Computed values

Q: What does DFT-r2SCAN give for triclinic Mg16Nb31SbO96 (P1)?
A: The atomic volume is 11.3 A^3/atom.

Task: estimate the DFT-r2SCAN result for cubic Sc2Ni21B6 (scandium nickel boride) (Fm-3m).
Answer: calculated bandgap 0.00 eV

Q: What does DFT-r2SCAN give for scheelite-type barium molybdate?
A: The E_form is -2.76 eV per atom.
As measured, it has a formation enthalpy of -1545.6 kJ/mol, or -2.6698 eV/atom (precipitated).

Task: estimate the DFT-r2SCAN result for orthorhombic TlCu2TaS4 (thallium copper tantalum sulfide) (Ama2).
Answer: E_form -0.76 eV per atom